DFT results

When orthorhombic yttrium aluminum nitride (YAl4N5) (Cmc21) is calculated with r²SCAN, the formation energy is -1.56 eV per atom.
We ran r²SCAN on orthorhombic tantalum manganese silicide (TaMnSi2) (Pnma) and found that its formation energy is -0.45 eV per atom.
We ran r2SCAN+rVV10 on trigonal InZnSbTe (P3m1) and found that its formation energy is -0.25 eV per atom.
We ran r²SCAN on rhombohedral Ir5Ni5Ba6Rb4O30 (R-3m) and found that its formation energy is -1.60 eV per atom.
We ran r2SCAN+U+rVV10 on monoclinic yttrium magnesium tin oxide (Y2MgSnO6) (P21/c) (nonmagnetic calculation) and found that its formation energy is -3.21 eV per atom.
When hexagonal Zn3As2 (trizinc diarsenide) (P63mc) (nonmagnetic calculation) is calculated with r2SCAN+rVV10, the formation energy is -0.16 eV per atom. As measured, Zn3As2 (tetragonal) has a formation enthalpy of -134.7 kJ/mol (298 K).
We ran GGA-PBEsol on tetragonal intermetallic VCoAu (P4/nmm) and found that its formation energy is -0.08 eV per atom.
When monoclinic Mn2Fe4O15P3 (C2/c) is calculated with r2SCAN+U, the formation energy is -2.15 eV per atom.